Within optB88-vdW//rev-vdW-DF2, SiH3 adsorbed on Si-terminated NiSi2(111) precovered with 3.3 acac per nm² (1.54 nm² cell, acac: acetylacetonate) (remark: the same calculation in rev-vdW-DF2 missed its lab check on clean surfaces) is found to have a reaction energy of formation from gaseous SiH₄ and gaseous H₂ of -0.47 eV. Within r2SCAN+rVV10//rev-vdW-DF2, cyclo[CCCH2CHCHCCH2CH] adsorbed on Rh(111) (remark: the same calculation in rev-vdW-DF2 missed its lab check; the slab's lower magnetic state isn't used) is found to have a reaction energy of formation from gaseous CH₄ and gaseous H₂ of 8.39 eV. Within DD-PBE0, O interstitial in amorphous InGaZnO₄ (peroxide configuration when the defect charge is 0, one O coordinated by Zn (1.94 Å) and In (2.19 Å), the other by three In (2.16, 2.20, 2.30 Å), Fermi energy at the conduction band edge, referenced to ½O₂) (remark: a learned potential made the glass; not checked against measurements, and a related check on crystals missed; one site in one model) is found to have a ΔEf (charge 0) of 0.74 eV and a ΔEf (charge -2) of -1.52 eV. Within RPBE//rev-vdW-DF2, SiHCl adsorbed on NiSi(111) exposing both Ni and Si atoms (remark: the same calculation in rev-vdW-DF2 missed its lab check) is found to have an energy of formation from SiH₄(g), HCl(g) and H₂(g) of -1.18 eV. Ru(CH3NC(CH3)NCH2)(Me-amd)(CO)2 adsorbed on Ru(10-15) (Me-amd: N,N'-dimethylacetamidinate) was studied in RPBE//rev-vdW-DF2 (remark: the same calculation in rev-vdW-DF2 missed its lab check; some starts fell apart, so it may be short-lived), where its formation energy (reference states: Ru(s), CH₄(g), NH₃(g), H₂O(g), H₂(g)) equals 13.74 eV. star-C4 adsorbed on Si-terminated tetragonal MoSi2(112) (star-C4: three bare carbon atoms around a fourth) was studied in r2SCAN+rVV10//rev-vdW-DF2 (remark: the same calculation in rev-vdW-DF2 missed its lab check; the surface itself rearranges), where its reaction energy of formation from gaseous CH₄ and gaseous H₂ equals 8.51 eV. AlH₂(N(CH₃)₃) adsorbed on Al/Sc-terminated Al₃Sc(111) was studied in r2SCAN+rVV10//rev-vdW-DF2 (remark: the same calculation in rev-vdW-DF2 missed its lab check), where its formation energy ΔEf with respect to solid aluminum and gaseous CH₄, NH₃ and H₂ equals 1.30 eV. Within optB88-vdW//rev-vdW-DF2, O adatom on the Si-terminated (111) surface of CoSi₂ (remark: the same calculation in rev-vdW-DF2 missed its lab check) is found to have a reaction energy of formation from gaseous H₂O and gaseous H₂ of -0.24 eV. Within HSE06 (relaxed in HSE06), a substitutional nitrogen impurity (N_O) in an amorphous oxide of In and Ga in the atomic ratio 1:5 (site: O, original coordination: 3 Ga (1.87, 1.91, 1.92 Å), Fermi level: CBM, reference states: ½N₂ and ½O₂) (remark: a learned potential made the glass; not checked against measurements, and a related check on crystals missed; one site in one model) is found to have a ΔEf (charge +1) of 5.04 eV, a ΔEf (charge 0) of 4.24 eV and a ΔEf (charge -1) of 3.58 eV. Within HISS, one added water molecule (whole or as two hydroxyls) in amorphous In-Zn oxide (In:Zn = 1:1) (at a site beside a void where it rests at charge 0 as two hydroxyls, with O bonded to Zn at 1.99 Å, Zn at 2.10 Å, In at 2.30 Å, and O bonded to In at 2.15 Å, In at 2.23 Å, Fermi level at the conduction band minimum, against water vapour) (remark: a learned potential made the glass; not checked against measurements, and a related check on crystals missed; without dispersion; one site in one model) is found to have a ΔEf (charge 0) of -1.24 eV. the nitrogen-on-oxygen substitutional defect in amorphous indium-gallium-zinc oxide (In:Ga:Zn molar ratio of 1:3:2) (EF = E_CBM, chemical potentials from ½N₂ and ½O₂, O site with bonds of 1.79 Å to Ga, 1.94 and 2.10 Å to Zn and 2.41 Å to In before substitution) was studied in HISS (remark: a learned potential made the glass; not checked against measurements, and a related check on crystals missed; one site in one model), where its ΔEf (charge -1) equals 3.75 eV. interstitial O in amorphous In-Ga-Zn oxide (In:Ga:Zn = 5:1:6) (at a site where it rests at charge 0 as a peroxide ion, with O bonded to In at 2.17 Å, Zn at 2.21 Å, In at 2.55 Å, and O bonded to In at 2.13 Å, In at 2.38 Å, In at 2.41 Å, Fermi level at the conduction band minimum, against ½O2) was studied in r2SCAN (remark: a learned potential made the glass; not checked against measurements, and a related check on crystals missed; one site in one model), where its ΔEf (charge 0) equals 0.30 eV. COH adsorbed on the Si-terminated Mo₅Si₃(110) surface was studied in rev-vdW-DF2 (remark: this method missed its lab check), where its energy of formation from CH₄(g), H₂O(g) and H₂(g) equals 1.39 eV. Ni(CH3N(CH3)CH2CHN(CH3)CH3) adsorbed on Ni(111) was studied in optB88-vdW//rev-vdW-DF2 (remark: the same calculation in rev-vdW-DF2 missed its lab check), where its formation energy ΔEf with respect to solid nickel and gaseous CH₄, NH₃ and H₂ equals 5.13 eV. Within HISS, V_O near the SiO₂/4H-SiC(112̄0) interface (1.7 Å into the amorphous SiO2 from interface 2, at a site bonded to 2 Si, Fermi level at the VBM of 4H-SiC, against O2 molecules) (remark: one site in one model; the defect moves or rebonds away from this site; not checked against measurements) is found to have a ΔEf, charge state +2 of 3.14 eV and a ΔEf, charge state +1 of 4.52 eV. Within rev-vdW-DF2, adsorbed cyclo-SiSiSi on the (321) surface of molybdenum (remark: this method missed its lab check; an adsorbate's atoms are at most weakly bonded to each other) is found to have a reaction energy of formation from gaseous SiH₄ and gaseous H₂ of -3.62 eV. Mo(NH₃)(CO)₂(ads) on β-Mo₂N(001) (Mo/N-term.) was studied in RPBE//rev-vdW-DF2 (remark: the same calculation in rev-vdW-DF2 missed its lab check; the surface itself rearranges), where its formation energy (reference states: Mo(s), CH₄(g), H₂O(g), NH₃(g), H₂(g)) equals 2.99 eV. CHCCH adsorbed on Ir(111) was studied in r2SCAN+rVV10//rev-vdW-DF2 (remark: the same calculation in rev-vdW-DF2 missed its lab check), where its reaction energy of formation from gaseous CH₄ and gaseous H₂ equals 3.23 eV. Within r2SCAN, the nitrogen-on-oxygen substitutional defect in amorphous indium-gallium-zinc oxide (In:Ga:Zn molar ratio of 1:4:1) (site: O, original coordination: 3 Ga (1.83, 1.92, 2.15 Å), Fermi level: CBM, reference states: ½N₂ and ½O₂) (remark: a learned potential made the glass; not checked against measurements, and a related check on crystals missed; one site in one model) is found to have a ΔEf (charge -1) of 3.57 eV. Cu(CH₃) adsorbed on the Al-terminated θ-CuAl₂(001) surface was studied in rev-vdW-DF2 (remark: this method missed its lab check), where its energy of formation from Cu(s), CH₄(g) and H₂(g) equals 0.72 eV. CH₂N adsorbed on NiAl(110) exposing both Al and Ni atoms was studied in optB88-vdW//rev-vdW-DF2 (remark: the same calculation in rev-vdW-DF2 missed its lab check), where its energy of formation from CH₄(g), NH₃(g) and H₂(g) equals 1.12 eV. SiCl₂CH₃ adsorbed on the Co(0001) surface was studied in r2SCAN+rVV10//rev-vdW-DF2 (remark: the same calculation in rev-vdW-DF2 missed its lab check), where its formation energy (gas-phase reference states: CH₄, SiH₄, HCl, H₂) equals -3.06 eV. Within r2SCAN, N on O's site in amorphous In-Ga-Zn oxide (In:Ga:Zn = 2:1:2) (at an O site originally bonded to Zn at 1.93 Å, Zn at 1.93 Å, In at 2.16 Å, In at 2.22 Å, Fermi level at the conduction band minimum, against ½N2 and ½O2) (remark: a learned potential made the glass; not checked against measurements, and a related check on crystals missed; one site in one model) is found to have a ΔEf (charge +1) of 5.68 eV and a ΔEf (charge -1) of 4.20 eV. Within HSE06, a missing Si atom close to the Si₄O₅N₂/Si(001) heterointerface (0.6 Å into the Si from interface 2, at a site bonded to 2 O + 2 Si, Fermi level at the VBM of Si, against Si) (remark: one site in one model; a nearby site is lower; a lower state of another sort isn't counted; the defect moves or rebonds away from this site; includes a wider rearrangement of the stack; probably a metastable form; not checked against measurements) is found to have a ΔEf, charge state -2 of 5.13 eV.